First-principles data

compound  symmetry  case  method  computed energy band gap [eV]
PbCu3InS4  Ama2  on the lattice of BaCu3InS4  r2SCANh  1.58
Pb3CdSnTe5  R3m  -0.8% (0001) biaxial strain  DFT-HSE06  0.65
Mg4Zn2STe5  P3m1  at the lattice parameters of Mg4Sn2STe5  HSE03+SOC  0.00
Mg2RuH6  Fm-3m  under an applied pressure of 3 GPa  PBEsol+DMFT  3.23